AuGeAsTe in R3m by r2SCAN+rVV10 → ΔHf 0.09 eV atom⁻¹
ZrSiO₄ in Ia3̄d by PBEsol → total magnetic moment per atom 0.00 μB per atom
Tl₂Cu₇Sn₂O₁₂ in C2/m by r2SCAN+U+rVV10 → ρ 6.59 g/cm³
Li7Ag2Ta15O44 in R3 by r2SCAN → ρ 7.52 g/cm³, E_compound − E_competing phases 70 meV atom⁻¹, cohesive energy of the solid 6.58 eV atom⁻¹
ordered LiGa₀.₈Al₂.₂O₂N₂ in Pmc2₁ by G0W0 with the Bethe-Salpeter equation (from r2SCAN) → theoretical optical bandgap at the G0W0/BSE level 5.60 eV, lowest direct excitonic transition energy from G₀W₀ and the Bethe–Salpeter equation 5.60 eV, theoretical exciton binding energy included in the optical gap 0.33 eV
K₂SnCl₄·H₂O in Pnma by r2SCAN+rVV10 → modulus of elasticity in shear 10 GPa, Young's modulus of elasticity 24 GPa
Cs5Ca2As2 in I4/mmm by r2SCAN+rVV10 → ρ 2.96 g/cm³, cohesive energy of the solid 2.28 eV atom⁻¹, DOS at EF 0.42 per eV per atom
Co₃NiSi₁₀ in P3̄m1 by r2SCAN → theoretical band gap Eg 0.00 eV
Mg₃Zr₄N₇ in C2/m, (201) face by r2SCAN → WF 1.89 eV
ordered Mg₀.₆₂₅Zn₀.₃₇₅O in P4/mmm by r2SCAN → theoretical smallest valence-to-conduction band separation at the same k-point 4.02 eV
C₁₂As₄N₁₂IF₃₁ in P1 by HSE06+D3 → theoretical smallest valence-to-conduction band separation at the same k-point 3.85 eV, ρ 2.58 g/cm³
WIrAl in F4̄3m, neutral Al-site vacancy, Al-rich chemical potentials by r2SCAN → defect formation enthalpy ΔHf 4.43 eV